[r2SCAN meta-GGA] Ba₄SrF₁₀ in I4/m: bulk modulus B0 = 63 GPa